At the r²SCAN+rVV10 level, a Na₂O(110) (Fm3̄m)/MgSc₂S₄(110) (Fd3̄m) stack shows a work of separation W_sep of 1.04 J m⁻², a minimum distance across the interface d_min of 1.86 Å and an interface dipole of -0.549 eV.
According to r²SCAN+rVV10, a TaN(101̄1) (P6̄m2)/AgInS₂(110) (I4̄2d) stack (remark: this method failed a lab check: work of separation) has a work of separation W_sep of 3.02 J m⁻².
At the r²SCAN+rVV10 level, a MoP(101̄0) (P6̄m2)/ScAlN₂(010) (Pmc2₁) [wurtzite (10-10)] stack, lattice match 2 (remark: this method failed a lab check: work of separation) shows a work of separation W_sep of 1.84 J m⁻².
At the r²SCAN+rVV10 level, a PbTe(111) (Fm3̄m)/AlP(111)A (F4̄3m) stack, lattice match 2 shows a work of separation W_sep of 0.571 J m⁻², a minimum distance across the interface d_min of 2.68 Å and an interface dipole of -0.259 eV.
At the r²SCAN+rVV10 level, Cccm SrGa2Te4(010) on R-3m Ba2NF(01-12), fit 2 shows a work of separation W_sep of 0.909 J m⁻², a minimum distance across the interface d_min of 2.38 Å and an interface dipole of 1.55 eV.
According to r²SCAN+rVV10, P21/c ZnAs2(010) on P-3m1 MgO2H2(0001) has a work of separation W_sep of 0.152 J m⁻², a minimum distance across the interface d_min of 2.59 Å and an interface dipole of 0.189 eV.
At the r²SCAN+rVV10 level, P63/mmc Mo2GaC(0001) on I-42d ZnGeP2(101) (remark: this method failed a lab check: work of separation) shows a work of separation W_sep of 3.11 J m⁻².
At the r²SCAN+rVV10 level, an AgScSe₂(101̄0) (P3̄m1)/SrMg₂As₂(0001) (P3̄m1) stack shows a work of separation W_sep of 0.770 J m⁻², a minimum distance across the interface d_min of 2.51 Å and an interface dipole of 1.54 eV.
At the r²SCAN+rVV10 level, a Ca₃SnO(100) (Pm3̄m)/Ca₄Sb₂O(001) (I4/mmm) stack shows a work of separation W_sep of 0.897 J m⁻², a minimum distance across the interface d_min of 2.20 Å and an interface dipole of -0.399 eV.
At the r²SCAN+rVV10 level, Fm-3m K2Te(111) on P63/mmc BN(0001) shows a work of separation W_sep of 0.220 J m⁻², a minimum distance across the interface d_min of 3.12 Å and an interface dipole of -0.0686 eV.
At the r²SCAN+rVV10 level, a PtSe₂(0001) (P3̄m1)/NbP(103) (I4₁md) stack shows a work of separation W_sep of 0.655 J m⁻², a minimum distance across the interface d_min of 2.71 Å and a work function of PtSe₂ minus that of NbP of 0.0107 eV.
According to r²SCAN+rVV10, Fd-3m LuIr2(111) on Pm-3m ScRh3(111) has a work of separation W_sep of 4.60 J m⁻², a minimum distance across the interface d_min of 2.62 Å and a work function of LuIr₂ minus that of ScRh₃ of 1.18 eV.
At the r²SCAN+rVV10 level, a ThN(100) (Fm3̄m)/Ag(100) (Fm3̄m) stack shows a work of separation W_sep of 1.80 J m⁻², a minimum distance across the interface d_min of 3.06 Å and a work function of ThN minus that of Ag of -2.09 eV.
At the r²SCAN+rVV10 level, a SrO₂(001) (I4/mmm)/Al₂O₃(0001) (R3̄c) stack, lattice match 2 shows a work of separation W_sep of 1.05 J m⁻², a minimum distance across the interface d_min of 1.85 Å and an interface dipole of 0.118 eV.
According to r²SCAN+rVV10, a Pt(110) (Fm3̄m)/Cu₃VSe₄(110) (P4̄3m) stack, lattice match 2 (remark: this method failed a lab check: work of separation) has a work of separation W_sep of 2.29 J m⁻².
According to r²SCAN+rVV10, an AlAs(110) (F4̄3m)/InSb(110) (F4̄3m) stack has a work of separation W_sep of 0.646 J m⁻², a minimum distance across the interface d_min of 2.67 Å and an interface dipole of 0.208 eV.